{"formula": "intermetallic PtAl2", "sg": "Fm-3m", "case": "freestanding (110) thin film (t = 0.21 nm), 1 monolayer", "xc": "DFT-r2SCAN", "remark": "this method missed its lab check on elements' work functions", "electron work function [eV]": 4.46}
{"formula": "amorphous indium gallium oxide with an atomic In:Ga ratio of 1:5", "case": "O atom (bonded to 1 In and 2 Ga at 1.83 to 2.09 Å), defect-free, melt-quenched sample 6", "xc": "HSE06 on r²SCAN geometries", "remark": "such values missed their lab check; a learned potential made the glass", "¹⁷O C_Q [MHz]": 5.49}